Computed values

We ran PBEsol on HSE06 geometries on the In vacancy paired with a N-for-O substitution (V_In–N_O) in IGZO (P2/m) (Ga and Zn ordered in rows, charge +1, spin 1/2, on the In site with 6 O at a mean 2.19 Å and the O site with 1 Ga and 3 In at a mean 2.15 Å, about C1 symmetry, nucleus: In with 6 O at 2.11 to 2.46 Å, 2.85 Å from the atom with the most spin) (remark: the isotropic part lacks core polarization) and found that its indium-115 isotropic HFC constant is 150 MHz and its anisotropic ¹¹⁵In hyperfine interaction constant b (A∥ = a + 2b) is 5.28 MHz.
When the conversion of H₃PO₄ and Si(SiH₃)(OSiH₃)₃ to Si(SiH₃)(OSiH₃)₂(OP(O)(OH)₂) and SiH₃(OH) in aqueous medium (1 M undissociated species in pure water, implicit solvent only) is calculated with LC-ωPBE-D3(BJ)/SMD//B3LYP-D4 (remark: checked against only a few measurements), the Δ_rG(25 °C) is 12.0 kJ/mol.